gas-phase proton-transfer reaction TiF₄ + HBr → TiBrF₃ + HF by transition-state theory with Eckart tunneling on r2SCAN-D4//ωB97X-D3(BJ) (remark: the same calculation in ωB97M-V missed its lab check on rates) => log10 of the rate constant in cm³ molecule⁻¹ s⁻¹ (100 °C, high-pressure limit) -18.1, log10 of the rate constant in cm³ molecule⁻¹ s⁻¹ (200 °C, high-pressure limit) -16.9, log10 of the rate constant in cm³ molecule⁻¹ s⁻¹ (300 °C, high-pressure limit) -16.1, log10 of the rate constant in cm³ molecule⁻¹ s⁻¹ (400 °C, high-pressure limit) -15.6
reaction Al(N(CH3)2)(hfac)* → Al(hfac)* + N(CH3)2* on Al/Cu-terminated η2-CuAl(001) (axes b < c < a), hfac: hexafluoroacetylacetonate by r2SCAN+rVV10//rev-vdW-DF2 (remark: the same calculation in rev-vdW-DF2 missed its lab check; the saddle has no imaginary mode on a rigid slab) => activation barrier from the adsorbed reactant 1.49 eV